{"compound": "amorphous InGaZnO4", "system": "O atom (bonded to 2 In and 1 Ga; to 2 In and 2 Ga without the defect; 2.79 Å from the defect) at an O vacancy holding two H (charge +2; as one H on metal and a hydroxyl; the missing O was bonded to 1 Ga and 3 Zn; nearest metals Zn at 1.8 Å, Zn at 1.9 Å, Zn at 2.7 Å, Ga at 3.1 Å and In at 3.4 Å)", "method": "r²SCAN", "remark": "not checked against measurements; a learned potential made the glass; without the cell's charged background, about 0.2 eV higher per unit of positive charge; with the core hole its sign may differ", "initial-state O 1s core-level binding energy shift relative to the O average in the defect-free film [eV]": -0.09, "initial-state O 1s core-level shift (CLS) from the same atom's binding energy in the pristine structure [eV]": 0.00}